{"formula": "CrFrSe2", "case": "(11-20) film, about 8 Å thick (on the ordered crystal's own axes), with Na for the outermost Fr", "xc": "HISS", "calculated band gap [eV]": 1.25}
{"formula": "CaZnGe", "sg": "P-62m", "case": "(10-10) surface, 11.9 Å film", "xc": "DFT (r2SCAN)", "mean density of states in a window of roughly ±0.2 eV centred on EF [states/eV per atom]": 0.221}